First-principles data

r²SCAN+SOC run on AgTi (Pmma, No. 51) finished: magnetic moment per atom = 0.66 μ_B/atom
PBEsol run on TaNbRu4Co2 (I4/mmm) finished: single-crystal elastic constant C33 = 395.6 GPa, single-crystal elastic constant C44 = 190.1 GPa, polycrystalline Poisson's ratio ν (Hill average) = 0.296, polycrystalline P-wave velocity = 6.180 km/s, shear sound speed (polycrystalline) = 3.325 km/s, θ_D from elastic constants = 465.0 K
PET-OMAD-S (machine-learned potential) run on Ca3Al2Te6 (R3), -2% biaxial strain in the (0001) plane finished: energy difference ΔE with respect to the unstrained lattice = 3.581 meV atom⁻¹, mean in-plane stress σ_∥ (positive = tensile) = -0.911 GPa
vdW-DF3-opt2 run on NbRb₂CsSe₃Te (Cm, No. 8) finished: calculated band-gap energy = 1.78 eV
PBEsol run on Bi₅SbWO₁₂ (P1, No. 1), +3% biaxial strain in the (010) plane finished: total (electronic + ionic) dielectric constant = 48.7
SCAN run on Mg₂Ba₃As₄ (C2/m, No. 12) finished: calculated band-gap energy = 0.00 eV
r2SCAN run on Ga₂AlAsO₇ (Cm, No. 8) finished: reciprocal of the direction-averaged inverse hole effective mass = 4.320 m_e
mBEEF run on Ga₃NPSb (P3m1, No. 156) finished: density of states within about 0.2 eV of the Fermi energy = 0.144 states/eV per atom
SCAN run on NiTiCaAs₂ (I4̄m2, No. 119) finished: density of states within about 0.2 eV of the Fermi energy = 0.203 states/eV per atom
LDA run on Be₂MgP₂ (P3̄m1, No. 164) finished: volume = 13.7 Å³/atom
vdW-DF3-opt1 run on Li₇O₂I₃ (I4/mmm, No. 139) finished: volume = 16.3 Å³/atom
GLLB-SC run on Ca₂SrTeSe₂ (Cm, No. 8) finished: reciprocal of the direction-averaged inverse hole effective mass = 0.483 m_e
PBEsol run on Ga₂BP₃ (P3m1, No. 156), -0.75% biaxial strain in the (0001) plane finished: calculated band-gap energy = 0.65 eV
PBEsol run on InCsBr₃ (Imm2, No. 44), -4.5% biaxial strain in the (001) plane finished: volume = 40.5 Å³/atom
SevenNet-l3i5+D3(BJ) (machine-learned potential) run on SnAg₂MgSe₄ (I4̄2m, No. 121), +1% biaxial strain in the (100) plane finished: minimum optical phonon frequency ω_min at the Γ point (imaginary modes negative) = 26.85 cm^-1
r2SCAN run on Pb4Ir2Pt2C3N (Fmmm) finished: density of states within about 0.4 eV of the Fermi energy = 0.360 states/eV per atom